Calculations on a Te atom occupying an O lattice site in corundum (Al2O3) (total spin moment of 0 μB in the +2 charge state and 1 μB in the +1 charge state) with r²SCAN (remark: such values missed their lab check) yield a PL FWHM (0 K, electron capture, initial charge +2) of 0.76 eV and a PL FWHM (0 K, hole capture, initial charge +1) of 0.65 eV.
Calculations on an O-site vacancy complexed with a S atom occupying an O lattice site in beta-Ga2O3 (first O site 3-coordinate by Ga, mean 1.91 Å, second O site 3-coordinate by Ga, mean 1.91 Å, spin-only moments 0 μB (charge +2) and 1 μB (charge +1), charge +2 in a higher-lying local minimum) with HISS (remark: one charge is never the lowest (negative U); one vibration describes it poorly; the host also self-traps holes; such values missed their lab check) yield a PL FWHM (0 K, hole capture, initial charge +1) of 0.50 eV.
Calculations on H at an interstitial site complexed with a Ti atom occupying a Si lattice site in beta-Si3N4 (space group P63/m) (net magnetization 1 μB (q = 0), 0 μB (q = -1), metastable geometry for q = -1) with HISS (remark: a lower electronic state was found; such values missed their lab check) yield a PL FWHM (0 K, hole capture, initial charge -1) of 0.59 eV.
Calculations on an O-site vacancy complexed with a Ca atom occupying a Hf lattice site in m-HfO2 (O site type: 3 × Hf at mean 2.08 Å, spin polarization 0 μB at q = +2 and 1 μB at q = +1, metastable minimum used for q = +1) with HISS (remark: one charge is never the lowest (negative U); such values missed their lab check) yield a PL FWHM (0 K, electron capture, initial charge +2) of 0.50 eV.
With DD-r²SCAN, we obtain for a N-site vacancy complexed with a Hf atom occupying an Al lattice site in wurtzite AlN (total spin moment of 1 μB in the +3 charge state and 0 μB in the +2 charge state) (remark: the pair isn't bound at some charges; such values missed their lab check) a PL FWHM (0 K, electron capture, initial charge +3) of 0.48 eV.
Calculations on Ge on Hf's site in HfZrO4 (space group Pc) (net spin 1 μB at charge +1 and 0 μB at charge 0) with HISS (remark: such values missed their lab check) yield a PL FWHM (0 K, electron capture, initial charge +1) of 0.56 eV.